Relaxed structures from a DFT study of LiNbO3 (R3c); LiNbO3-type structure, in biaxial tension in (11-20)

They can include metastable forms, forms that only their symmetry keeps from distorting, and reference structures, such as a clean host or a free molecule. Many lattices were held, and may come from another functional.

The crystal (LiNbO3), relaxed in r2SCAN with its biaxial tensile strain held at 0.8% and its other strains free:
{"group": "Cc", "cell": {"a": 8.968, "b": 5.11, "c": 5.54, "beta": 122.65}, "sites": [["Li", "4a", 0.0324, 0.2489, 0.8474], ["Nb", "4a", 0.2512, 0.2486, 0.4999], ["O", "4a", 0.1636, 0.0548, 0.6868], ["O", "4a", 0.2898, 0.4296, 0.1894], ["O", "4a", 0.484, 0.123, 0.6896]]}

The crystal (LiNbO3), relaxed in r2SCAN with its biaxial tensile strain held at 2% and its other strains free:
{"group": "Cc", "cell": {"a": 9.074, "b": 5.075, "c": 5.606, "beta": 122.65}, "sites": [["Li", "4a", 0.0325, 0.2476, 0.8481], ["Nb", "4a", 0.2529, 0.2468, 0.5004], ["O", "4a", 0.1644, 0.0534, 0.6846], ["O", "4a", 0.2884, 0.4309, 0.1899], ["O", "4a", 0.4827, 0.1238, 0.6901]]}

The crystal (LiNbO3), relaxed in r2SCAN with its biaxial tensile strain held at 4% and its other strains free:
{"group": "Cc", "cell": {"a": 9.252, "b": 5.024, "c": 5.716, "beta": 122.65}, "sites": [["Li", "4a", 0.0316, 0.2473, 0.8521], ["Nb", "4a", 0.2555, 0.2441, 0.5014], ["O", "4a", 0.1662, 0.0499, 0.6797], ["O", "4a", 0.2871, 0.434, 0.1909], ["O", "4a", 0.4806, 0.1246, 0.689]]}

The crystal (LiNbO3), relaxed in r2SCAN with its biaxial tensile strain held at 6% and its other strains free:
{"group": "Cc", "cell": {"a": 9.43, "b": 4.982, "c": 5.826, "beta": 122.65}, "sites": [["Li", "4a", 0.0295, 0.2498, 0.8626], ["Nb", "4a", 0.2577, 0.2417, 0.5017], ["O", "4a", 0.1684, 0.044, 0.6721], ["O", "4a", 0.2868, 0.4384, 0.1919], ["O", "4a", 0.4785, 0.1243, 0.6847]]}

The crystal (LiNbO3), relaxed in r2SCAN with its biaxial tensile strain held at 8% and its other strains free:
{"group": "Cc", "cell": {"a": 9.608, "b": 4.948, "c": 5.936, "beta": 122.65}, "sites": [["Li", "4a", 0.0259, 0.2549, 0.8756], ["Nb", "4a", 0.26, 0.2397, 0.5013], ["O", "4a", 0.1712, 0.0349, 0.6615], ["O", "4a", 0.2873, 0.4455, 0.1956], ["O", "4a", 0.4766, 0.1234, 0.679]]}

The crystal (LiNbO3), relaxed in r2SCAN with its biaxial tensile strain held at 10% and its other strains free:
{"group": "Cc", "cell": {"a": 9.786, "b": 4.915, "c": 6.046, "beta": 122.65}, "sites": [["Li", "4a", 0.0216, 0.2615, 0.8854], ["Nb", "4a", 0.2623, 0.238, 0.5018], ["O", "4a", 0.1735, 0.0233, 0.6487], ["O", "4a", 0.2891, 0.4553, 0.2031], ["O", "4a", 0.4745, 0.1197, 0.674]]}

The crystal (LiNbO3), relaxed in r2SCAN with its biaxial tensile strain held at 12% and its other strains free:
{"group": "Cc", "cell": {"a": 9.964, "b": 4.857, "c": 6.156, "beta": 122.65}, "sites": [["Li", "4a", 0.0137, 0.2586, 0.8856], ["Nb", "4a", 0.2656, 0.2371, 0.5047], ["O", "4a", 0.1744, 0.0133, 0.6361], ["O", "4a", 0.2953, 0.4647, 0.2171], ["O", "4a", 0.4719, 0.1119, 0.6696]]}

The crystal (LiNbO3), relaxed in r2SCAN with its biaxial tensile strain held at 16% and its other strains free:
{"group": "Cc", "cell": {"a": 10.32, "b": 4.74, "c": 6.376, "beta": 122.65}, "sites": [["Li", "4a", 0.0043, 0.262, 0.8903], ["Nb", "4a", 0.275, 0.2501, 0.5177], ["O", "4a", 0.1703, 0.0023, 0.0849], ["O", "4a", 0.3038, 0.4792, 0.2545], ["O", "4a", 0.4677, 0.0983, 0.6656]]}

The crystal (LiNbO3), relaxed in r2SCAN with its biaxial tensile strain held at 15% and its other strains free:
{"group": "Cc", "cell": {"a": 10.231, "b": 4.765, "c": 6.321, "beta": 122.65}, "sites": [["Li", "4a", 0.0063, 0.2571, 0.8885], ["Nb", "4a", 0.2708, 0.2411, 0.5108], ["O", "4a", 0.1737, 0.0023, 0.6116], ["O", "4a", 0.3023, 0.4757, 0.2384], ["O", "4a", 0.4679, 0.1009, 0.6638]]}

The crystal (LiNbO3), relaxed in r2SCAN with its biaxial tensile strain held at 14% and its other strains free:
{"group": "Cc", "cell": {"a": 10.142, "b": 4.797, "c": 6.266, "beta": 122.65}, "sites": [["Li", "4a", 0.0087, 0.2569, 0.8873], ["Nb", "4a", 0.2688, 0.2383, 0.5082], ["O", "4a", 0.1745, 0.0058, 0.6223], ["O", "4a", 0.2999, 0.4722, 0.2298], ["O", "4a", 0.4691, 0.1046, 0.6654]]}

The crystal (LiNbO3), relaxed in r2SCAN with its biaxial tensile strain held at 13.26% and its other strains free:
{"group": "Cc", "cell": {"a": 10.076, "b": 4.819, "c": 6.225, "beta": 122.65}, "sites": [["Li", "4a", 0.0102, 0.2571, 0.8863], ["Nb", "4a", 0.2675, 0.2374, 0.5068], ["O", "4a", 0.1747, 0.0088, 0.6287], ["O", "4a", 0.2984, 0.4691, 0.2244], ["O", "4a", 0.4702, 0.1073, 0.6669]]}

The crystal (LiNbO3), relaxed in PBEsol with its biaxial tensile strain held at 0.8% and its other strains free:
{"group": "Cc", "cell": {"a": 8.966, "b": 5.109, "c": 5.524, "beta": 122.75}, "sites": [["Li", "4a", 0.0316, 0.2492, 0.8456], ["Nb", "4a", 0.2505, 0.2486, 0.4975], ["O", "4a", 0.1651, 0.0537, 0.6884], ["O", "4a", 0.2891, 0.4303, 0.1907], ["O", "4a", 0.4847, 0.1253, 0.6908]]}

The crystal (LiNbO3), relaxed in PBEsol with its biaxial tensile strain held at 2% and its other strains free:
{"group": "Cc", "cell": {"a": 9.073, "b": 5.071, "c": 5.59, "beta": 122.75}, "sites": [["Li", "4a", 0.032, 0.2477, 0.8471], ["Nb", "4a", 0.2523, 0.2467, 0.4978], ["O", "4a", 0.1655, 0.0522, 0.6855], ["O", "4a", 0.2877, 0.4317, 0.1912], ["O", "4a", 0.4835, 0.126, 0.6914]]}

The crystal (LiNbO3), relaxed in PBEsol with its biaxial tensile strain held at 4% and its other strains free:
{"group": "Cc", "cell": {"a": 9.251, "b": 5.016, "c": 5.7, "beta": 122.75}, "sites": [["Li", "4a", 0.0317, 0.2472, 0.8517], ["Nb", "4a", 0.255, 0.2439, 0.4986], ["O", "4a", 0.1669, 0.0488, 0.6803], ["O", "4a", 0.286, 0.4351, 0.1924], ["O", "4a", 0.4814, 0.1269, 0.69]]}

The crystal (LiNbO3), relaxed in PBEsol with its biaxial tensile strain held at 6% and its other strains free:
{"group": "Cc", "cell": {"a": 9.428, "b": 4.969, "c": 5.809, "beta": 122.75}, "sites": [["Li", "4a", 0.0299, 0.2507, 0.8631], ["Nb", "4a", 0.2573, 0.2416, 0.4989], ["O", "4a", 0.1691, 0.0429, 0.6724], ["O", "4a", 0.2854, 0.4392, 0.193], ["O", "4a", 0.4793, 0.1266, 0.6856]]}

The crystal (LiNbO3), relaxed in PBEsol with its biaxial tensile strain held at 8% and its other strains free:
{"group": "Cc", "cell": {"a": 9.606, "b": 4.945, "c": 5.919, "beta": 122.75}, "sites": [["Li", "4a", 0.0258, 0.2584, 0.8773], ["Nb", "4a", 0.2595, 0.24, 0.4982], ["O", "4a", 0.1725, 0.0312, 0.6597], ["O", "4a", 0.2857, 0.448, 0.1976], ["O", "4a", 0.4775, 0.1264, 0.6802]]}

The crystal (LiNbO3), relaxed in PBEsol with its biaxial tensile strain held at 10% and its other strains free:
{"group": "Cc", "cell": {"a": 9.784, "b": 4.906, "c": 6.028, "beta": 122.75}, "sites": [["Li", "4a", 0.0211, 0.2648, 0.8854], ["Nb", "4a", 0.2621, 0.2383, 0.4993], ["O", "4a", 0.1745, 0.0193, 0.6467], ["O", "4a", 0.288, 0.4582, 0.2063], ["O", "4a", 0.4753, 0.1219, 0.6753]]}

The crystal (LiNbO3), relaxed in PBEsol with its biaxial tensile strain held at 12% and its other strains free:
{"group": "Cc", "cell": {"a": 9.962, "b": 4.849, "c": 6.138, "beta": 122.75}, "sites": [["Li", "4a", 0.0134, 0.2605, 0.8855], ["Nb", "4a", 0.2653, 0.2378, 0.5024], ["O", "4a", 0.1757, 0.0107, 0.6354], ["O", "4a", 0.2938, 0.4657, 0.2182], ["O", "4a", 0.4728, 0.1153, 0.6715]]}

The crystal (LiNbO3), relaxed in PBEsol with its biaxial tensile strain held at 16% and its other strains free:
{"group": "Cc", "cell": {"a": 10.318, "b": 4.729, "c": 6.357, "beta": 122.75}, "sites": [["Li", "4a", 0.0049, 0.2614, 0.8903], ["Nb", "4a", 0.2735, 0.2475, 0.5137], ["O", "4a", 0.1725, 0.0031, 0.0937], ["O", "4a", 0.3019, 0.4786, 0.2488], ["O", "4a", 0.4682, 0.1025, 0.6666]]}

The crystal (LiNbO3), relaxed in PBEsol with its biaxial tensile strain held at 15% and its other strains free:
{"group": "Cc", "cell": {"a": 10.229, "b": 4.756, "c": 6.302, "beta": 122.75}, "sites": [["Li", "4a", 0.0067, 0.2585, 0.8886], ["Nb", "4a", 0.2703, 0.241, 0.5085], ["O", "4a", 0.1751, 0.0001, 0.1129], ["O", "4a", 0.3002, 0.4761, 0.2371], ["O", "4a", 0.4688, 0.1053, 0.6659]]}

The crystal (LiNbO3), relaxed in PBEsol with its biaxial tensile strain held at 14% and its other strains free:
{"group": "Cc", "cell": {"a": 10.14, "b": 4.786, "c": 6.248, "beta": 122.75}, "sites": [["Li", "4a", 0.0087, 0.2589, 0.8873], ["Nb", "4a", 0.2684, 0.2387, 0.506], ["O", "4a", 0.1758, 0.0031, 0.6223], ["O", "4a", 0.2981, 0.4733, 0.23], ["O", "4a", 0.47, 0.1085, 0.6673]]}

The crystal (LiNbO3), relaxed in RPBE with its biaxial tensile strain held at 0.8% and its other strains free:
{"group": "Cc", "cell": {"a": 9.167, "b": 5.226, "c": 5.661, "beta": 122.67}, "sites": [["Li", "4a", 0.0326, 0.2495, 0.8485], ["Nb", "4a", 0.2526, 0.2485, 0.5043], ["O", "4a", 0.1676, 0.053, 0.6848], ["O", "4a", 0.2866, 0.436, 0.1878], ["O", "4a", 0.4815, 0.1297, 0.6876]]}

The crystal (LiNbO3), relaxed in RPBE with its biaxial tensile strain held at 2% and its other strains free:
{"group": "Cc", "cell": {"a": 9.276, "b": 5.194, "c": 5.728, "beta": 122.67}, "sites": [["Li", "4a", 0.0333, 0.2486, 0.8522], ["Nb", "4a", 0.2543, 0.2467, 0.5048], ["O", "4a", 0.168, 0.05, 0.6806], ["O", "4a", 0.2855, 0.438, 0.1882], ["O", "4a", 0.48, 0.1296, 0.6872]]}

The crystal (LiNbO3), relaxed in RPBE with its biaxial tensile strain held at 4% and its other strains free:
{"group": "Cc", "cell": {"a": 9.458, "b": 5.151, "c": 5.841, "beta": 122.67}, "sites": [["Li", "4a", 0.0325, 0.2521, 0.8625], ["Nb", "4a", 0.2567, 0.2438, 0.5051], ["O", "4a", 0.1699, 0.0436, 0.6728], ["O", "4a", 0.2841, 0.4425, 0.1889], ["O", "4a", 0.4778, 0.1289, 0.6838]]}

The crystal (LiNbO3), relaxed in RPBE with its biaxial tensile strain held at 6% and its other strains free:
{"group": "Cc", "cell": {"a": 9.64, "b": 5.127, "c": 5.953, "beta": 122.67}, "sites": [["Li", "4a", 0.0295, 0.262, 0.8786], ["Nb", "4a", 0.259, 0.2412, 0.5043], ["O", "4a", 0.1729, 0.0318, 0.6595], ["O", "4a", 0.2836, 0.451, 0.1921], ["O", "4a", 0.4761, 0.1279, 0.6786]]}

The crystal (LiNbO3), relaxed in RPBE with its biaxial tensile strain held at 8% and its other strains free:
{"group": "Cc", "cell": {"a": 9.822, "b": 5.103, "c": 6.065, "beta": 122.67}, "sites": [["Li", "4a", 0.027, 0.2704, 0.8894], ["Nb", "4a", 0.2611, 0.2389, 0.5045], ["O", "4a", 0.1752, 0.02, 0.6468], ["O", "4a", 0.2835, 0.4608, 0.1976], ["O", "4a", 0.474, 0.1257, 0.6747]]}

The crystal (LiNbO3), relaxed in RPBE with its biaxial tensile strain held at 10% and its other strains free:
{"group": "Cc", "cell": {"a": 10.004, "b": 5.074, "c": 6.177, "beta": 122.67}, "sites": [["Li", "4a", 0.0256, 0.2771, 0.8974], ["Nb", "4a", 0.2632, 0.2374, 0.5058], ["O", "4a", 0.1768, 0.0104, 0.6352], ["O", "4a", 0.2838, 0.4704, 0.2041], ["O", "4a", 0.4717, 0.1228, 0.6706]]}

The crystal (LiNbO3), relaxed in RPBE with its biaxial tensile strain held at 12% and its other strains free:
{"group": "Cc", "cell": {"a": 10.185, "b": 4.983, "c": 6.29, "beta": 122.67}, "sites": [["Li", "4a", 0.0103, 0.2605, 0.8869], ["Nb", "4a", 0.2693, 0.2421, 0.5132], ["O", "4a", 0.1751, 0.0055, 0.6156], ["O", "4a", 0.2968, 0.4751, 0.2296], ["O", "4a", 0.4695, 0.1104, 0.6676]]}

The crystal (LiNbO3), relaxed in RPBE with its biaxial tensile strain held at 14% and its other strains free:
{"group": "Cc", "cell": {"a": 10.367, "b": 4.973, "c": 6.402, "beta": 122.67}, "sites": [["Li", "4a", 0.0088, 0.2736, 0.8973], ["Nb", "4a", 0.2821, 0.2655, 0.5356], ["O", "4a", 0.163, 0.0056, 0.5353], ["O", "4a", 0.2988, 0.4759, 0.2713], ["O", "4a", 0.4682, 0.0977, 0.6736]]}

The crystal (LiNbO3), relaxed in RPBE with its biaxial tensile strain held at 10.72% and its other strains free:
{"group": "Cc", "cell": {"a": 10.069, "b": 5.063, "c": 6.218, "beta": 122.67}, "sites": [["Li", "4a", 0.0251, 0.2792, 0.8998], ["Nb", "4a", 0.2641, 0.2376, 0.5066], ["O", "4a", 0.177, 0.0082, 0.6307], ["O", "4a", 0.284, 0.4725, 0.2064], ["O", "4a", 0.4708, 0.1217, 0.6695]]}

The crystal (LiNbO3), relaxed in RPBE with its biaxial tensile strain held at 10.72% and its other strains free:
{"group": "Cc", "cell": {"a": 10.069, "b": 5.018, "c": 6.218, "beta": 122.67}, "sites": [["Li", "4a", 0.0136, 0.2615, 0.8858], ["Nb", "4a", 0.2667, 0.2392, 0.5101], ["O", "4a", 0.1758, 0.0093, 0.6285], ["O", "4a", 0.2939, 0.4712, 0.219], ["O", "4a", 0.471, 0.1143, 0.6695]]}

The crystal (LiNbO3), relaxed in RPBE with its biaxial tensile strain held at 10.36% and its other strains free:
{"group": "Cc", "cell": {"a": 10.036, "b": 5.068, "c": 6.198, "beta": 122.67}, "sites": [["Li", "4a", 0.0254, 0.2782, 0.8985], ["Nb", "4a", 0.2636, 0.2373, 0.5062], ["O", "4a", 0.1769, 0.0091, 0.6331], ["O", "4a", 0.2839, 0.4717, 0.2052], ["O", "4a", 0.4712, 0.122, 0.6699]]}

The crystal (LiNbO3), relaxed in RPBE with its biaxial tensile strain held at 10.36% and its other strains free:
{"group": "Cc", "cell": {"a": 10.036, "b": 5.031, "c": 6.198, "beta": 122.67}, "sites": [["Li", "4a", 0.0148, 0.2629, 0.8862], ["Nb", "4a", 0.2661, 0.2391, 0.5094], ["O", "4a", 0.1758, 0.0099, 0.6301], ["O", "4a", 0.2928, 0.4707, 0.2173], ["O", "4a", 0.4715, 0.1155, 0.67]]}

The crystal (LiNbO3), relaxed in RPBE with its biaxial tensile strain held at 11.36% and its other strains free:
{"group": "Cc", "cell": {"a": 10.127, "b": 5.001, "c": 6.254, "beta": 122.67}, "sites": [["Li", "4a", 0.0116, 0.2604, 0.886], ["Nb", "4a", 0.2679, 0.2402, 0.5115], ["O", "4a", 0.1757, 0.0076, 0.6233], ["O", "4a", 0.2955, 0.4729, 0.2236], ["O", "4a", 0.4702, 0.1124, 0.6685]]}
